Calculated properties

With DFT-PBEsol, we obtain for PbZn$_{4}$Te$_{2}$Se$_{3}$ (space group Cm) a static dielectric constant κ of 12.9.
Calculations on Li2RbPSeS3 (space group Cm) with r2SCAN+D4 yield a static dielectric constant κ of 7.2.
Calculations on In$_{2}$Al$_{4}$P$_{5}$As (space group P3m1) (at the lattice parameters of Ga$_{2}$Al$_{4}$P$_{5}$As) with DFT-PBEsol yield a static dielectric constant κ of 11.1.
Calculations on Y$_{2}$LuAlS$_{6}$ (space group R3) with DFT-PBEsol yield a static dielectric constant κ of 17.2.
Calculations on Rb$_{2}$MgCl$_{2}$Br$_{2}$ (space group I4/mmm) with DFT-PBEsol yield a static dielectric constant κ of 7.0.
With DFT-PBEsol, we obtain for Ca$_{2}$PtO$_{4}$ (space group Cmmm) a static dielectric constant κ of 10.2.
With DFT-PBEsol, we obtain for Cs$_{2}$Na$_{2}$PoTe (space group Imma) a static dielectric constant κ of 9.0.
Calculations on SrCu$_{2}$O$_{2}$ (space group I4$_{1}$/amd) (uniaxially strained by -1% along [001]) with r2SCAN+D4 yield a static dielectric constant κ of 13.9.